When solid Hf(C14H20NSi2)(NMe2) (C14H20NSi2 has SMILES C[Si](C)([N-][Si](C)(C)[c-]1cccc1)[c-]1cccc1) (molecular solid in P21/c, primitive cell of 4 formula units, assumed to pack like the corresponding zirconium compound) is calculated with rev-vdW-DF2, the average length of the Hf–N bonds is 2.110 Å, the average length of the Hf–C bonds is 2.520 Å, the shortest intermolecular C···H distance is 2.68 Å, the shortest nonbonded H...H distance between molecules is 2.11 Å and the shortest nonbonded C...C distance between molecules is 3.51 Å.
When solid Hf(C5Me5)(C7H15N2)(Me)2 (C7H15N2 has SMILES CCN=C[N-]C(C)(C)C) (molecular crystal, space group P21/c, 4 formula units per primitive cell, hypothetical packing copied from the Zr analogue, an ordered model of a disordered crystal) is calculated with rev-vdW-DF2, the average length of the Hf–N bonds is 2.272 Å, the average length of the Hf–C bonds is 2.435 Å, the shortest nonbonded H...H distance between molecules is 2.10 Å, the shortest intermolecular C···H distance is 2.90 Å and the shortest nonbonded C...C distance between molecules is 3.53 Å.